the gas-phase dissociative electron attachment e⁻ + MoOCl4 → MoCl4 + O⁻ was studied in B2GP-PLYP-D3(BJ)//ωB97X-D3(BJ) (remark: not checked against measurements), where its thermochemical threshold Eth(0 K) equals 3.69 eV.
The reaction MoO2Cl2 → MoOCl2* + O* at a full inhibitor layer of thiophene (bound by thiophene → C4H4S*; 2.6 per nm²) on clean (110) surface of molybdenum (1.54 nm² surface unit cell, gas-phase pressure of 10 Pa) was studied in transition-state theory on rev-vdW-DF2//r2SCAN+rVV10 (remark: not checked against measurements; the product can fall back, so it assumes a further step that takes 1 s; with estimated vibrations), where its common logarithm of the net per-site reaction rate in s⁻¹ at 250 °C, competition from other reactions ignored equals -7.3, its common logarithm of the net per-site reaction rate in s⁻¹ at 400 °C, competition from other reactions ignored equals -6.4 and its common logarithm of the net per-site reaction rate in s⁻¹ at 550 °C, competition from other reactions ignored equals -7.8.
Interstitial Si (Siᵢ) in wurtzite cadmium selenide [P6₃mc] (μi = μi(pure element) for every species) was studied in HSE06 (remark: a lower state may be missing; not checked against measurements), where its defect formation enthalpy with the Fermi energy at midgap equals 2.15 eV, its equilibrium charge state for a mid-gap Fermi level equals 2 e and its formation energy E_f of the defect with charge +2 for a Fermi level at the top of the valence band equals 0.57 eV.
CH₃NC(ads) on CoAl(110) with Al/Co termination was studied in rev-vdW-DF2 (remark: this method missed its lab check), where its energy of formation from CH₄(g), NH₃(g) and H₂(g) equals 1.95 eV.
Within r2SCAN+rVV10, a C atom (bonded to 3 H and C) of intact adsorbed EtSH on dried amorphous SiO2, with strained, exposed Si and 1.4 free OH per nm² (coverage 0.69 per nm²) (remark: one small patch, and a learned potential made the glass; the surface is metastable, as it has a lower form; at best metastable, as a reacted form is lower) is found to have a d(C–H) of 1.09 angstrom, an internuclear distance of the carbon-carbon bond of 1.51 angstrom and a height z (z = 0 at the top heavy atom of the adsorbate-free surface) of -0.1 angstrom.
the Al termination of θ-CuAl₂(110) at an adsorbate coverage of one Ti atom per simulation cell (cut with its top layer 1.35 Å above the next (Al) layer, termination variant 1, 163 Å² surface cell) was studied in r2SCAN, where its mean Al-Ti bond length between added atoms and substrate equals 2.79 angstrom.
R3m InGaZnO₄ with 25% of the Zn atoms replaced by Zr (3.1×10²¹ cm⁻³) (crystal with separate Ga and Zn layers, neutral dopants in a periodic supercell, undoped r2SCAN lattice parameters, without SOC) was studied in LAK on r2SCAN geometries (remark: not checked against measurements; the valence band edge is ill-defined), where its mean energy of the second-lowest Zr d level in the conduction band (above the valence band edge) equals 4.94 eV, its bottom of the second-lowest Zr d level in the conduction band (above the valence band edge) equals 4.74 eV, its top of the second-lowest Zr d level in the conduction band (above the valence band edge) equals 5.23 eV, its filling of the second-lowest Zr d level in the conduction band equals 0.0 % and its share on Zr of the second-lowest Zr d level in the conduction band equals 68 %.
SiH2I2 adsorbed on a full inhibitor layer of butanethiol (bound by BuSH → C4H9S* + ½ H2; 5.6 per nm²) on bare TiN(100) surface (A = 1.78 nm² per cell) was studied in optB88-vdW//r2SCAN+rVV10 (remark: not checked against measurements; the reference layer relaxed to a lower form), where its molecular E_ads, negative for exothermic adsorption equals -0.40 eV.
loss of neutral C₂H₄ on electron ionization of gas-phase Ir(C₂H₄) to leave Ir⁺ and 2 free electrons was studied in ωB97M-V//ωB97X-D3(BJ) (remark: not checked against measurements; a ground state's spin is unsure), where its thermochemical threshold Eth(0 K) equals 10.76 eV.
Within r2SCAN+rVV10, a Cl atom (bonded to Mo, and to In of the surface) of intact adsorbed MoO2Cl2 on bare a-InGaZnO₄ (0.86 nm⁻² coverage) (remark: one small patch, and a learned potential made the glass; partly dissociated, with a bond stretched by over 18%; at best metastable, as a reacted form is lower) is found to have a d(Cl–Mo) of 2.66 angstrom, a Cl–In bond length to the surface of 2.54 angstrom and a height z (z = 0 at the top heavy atom of the adsorbate-free surface) of 0.4 angstrom.
Si substituting for Ru at the metastable form of the coincidence interface of RuAl(110) with O-terminated α-quartz SiO2(0001) (one solute atom per 1.26 nm², with SiO₂ strained 1.1% and -1% to fit a 10:6 surface-cell match at 0° rotation) was studied in PBEsol (remark: the same calculation in r2SCAN missed its lab check; an idealized interface, with no sites tried inside the SiO2; the partner has distorted; the clean interface may be only metastable; the interface was relaxed in a higher electronic state; the conductor would break within itself first; the fracture surfaces are metastable; the bare oxygen-rich face may have a lower form), where its Rice-Wang embrittlement energy per solute atom, signed negative for embrittlers and positive for cohesion enhancers, solute ending up on the RuAl fracture surface equals 0.04 eV.
Within r2SCAN on HSE06 geometries, a Mg substitutional on Al (MgAl) in AlN (aluminum nitride) (charge 0, spin 1/2, about C3v symmetry, nucleus: Al with 4 N at 1.87 to 1.91 Å, 1.91 Å from the atom with the most spin, mean of 3 alike) is found to have a ²⁷Al CQ of 5.00 MHz and an integrated spin magnetization in the atom's Voronoi volume of -0.004 electrons.